a bilayer of WSiGeN4 (N-Si-N-W-N-Ge-N from the bottom) in AbBcBbA CaAbAaC stacking, sites lettered from the bottom, anions in capitals by r2SCAN+rVV10 (remark: not checked against measurements) -> energy relative to AbBcBbA BcCaCcB stacking -4.97 meV per unit cell, electrostatic potential step (vacuum above minus below) -1149.3 mV, electron transfer from the lower layer to the upper 2.94 ×10¹² cm⁻²